When the (001) surface of FeCo2 in Cmcm (8.1 Å film) is calculated with vdW-DF-cx, the magnetic moment is 1.89 μ_B/atom.
When the (110) LiGd surface in Pm-3m (5.2 Å thick) is calculated with PW91, the magnetic moment is 3.99 μ_B/atom.
When the (110) surface of MnRh in Pm-3m (8.5 Å film) is calculated with PW91, the magnetic moment is 2.06 μ_B/atom.
We ran DFT-PBE on Ru3Cu in Pm-3m and found that its magnetic moment is 0.38 μ_B/atom.
When TiV2HfO8 in Pm is calculated with DFT-PBE, the magnetic moment is 0.17 μ_B/atom.
When the (110) NiPtFeMo surface in P4mm (7.6 Å thick) is calculated with DFT-PBE, the magnetic moment is 0.83 μ_B/atom.
We ran DFT-PBEsol on PbTbMg in F-43m and found that its magnetic moment is 1.93 μ_B/atom.
We ran PW91 on the (10-10) surface of L11 NiCu in R-3m (5.7 Å film) and found that its magnetic moment is 0.23 μ_B/atom.